DFT results

compound  system  method  remark  Fermi level above the monoclinic ZrO2 VBM at which charge states +1 and 0 have equal formation energy [eV]  Fermi level above the monoclinic ZrO2 VBM at which charge states 0 and -1 have equal formation energy [eV]  Fermi level above the monoclinic ZrO2 VBM at which charge states -1 and -2 have equal formation energy [eV]
O_i near the m-ZrO2(001)/a-SiO2 interface  2.4 Å into the monoclinic ZrO2 from interface 1, bonded to 1 O at charge +2, bonded to 1 Si + 1 Zr at charge -2  HISS  one site in one model; a metastable level in HSE06; the defect moves or rebonds away from this site; the same calculation in HSE06 missed its lab check  1.66  3.05  2.49